First-principles data

Compound & System & Theory & Remark & Result \\
\hline
baddeleyite-type HfO$_2$ & Ba at the Hf position neighboring Ba at the Hf position, most stable geometry for each charge state & HSE06 hybrid DFT & not checked against measurements & E$_f$(strained) − E$_f$(unstrained) for q = -4 at E$_F$ = E$_{VBM}$, hydrostatic ΔV/V$_0$ = -1.5% 436 meV; E$_f$(strained) − E$_f$(unstrained) for q = -4 at E$_F$ = E$_{VBM}$, hydrostatic ΔV/V$_0$ = +1.5% -415 meV; formation energy at -2% (001) biaxial strain relative to the unstrained crystal, charge state -4, Fermi level at the valence band maximum 1824 meV; formation energy at +2% (001) biaxial strain relative to the unstrained crystal, charge state -4, Fermi level at the valence band maximum -1642 meV; ΔE$_f$ (q = -4, E$_F$ = E$_{VBM}$) at -1% strain under uniaxial stress along [100] 217 meV; ΔE$_f$ (q = -4, E$_F$ = E$_{VBM}$) at +1% strain under uniaxial stress along [100] -232 meV \\
OH-terminated α-cristobalite SiO$_2$(101) with 4.9 single Si-OH groups per nm² & band of the O-H stretch of weakly hydrogen-bonded OH bonded to Si (mixed with the O-H stretch of weakly hydrogen-bonded OH bonded to Hf and Si; one mode per cell) at the reacting site after the step O-HfBr3* + H → O-HfBr2* + HBr (earlier: HfBr4 binds at O-H and loses Br as HBr), 1.6 nm² supercell & r²SCAN+rVV10 & such values missed their lab check in r2SCAN+rVV10; the product may have lower forms & vibrational frequency in the harmonic approximation 3573 cm⁻¹; harmonic vibrational frequency upon H-to-D isotopic substitution 2603 cm⁻¹ \\
amorphous InGaZnO4 (cooled at 3 K/ps) & O atom (bonded to 2 In, 1 Ga and 1 Zn at 1.96 to 2.47 Å), defect-free, quenched sample 6 & r2SCAN meta-GGA & such values missed their lab check; a learned potential made the glass & ¹⁷O C_Q 5.61 MHz; electric-field-gradient (EFG) asymmetry η 0.50 \\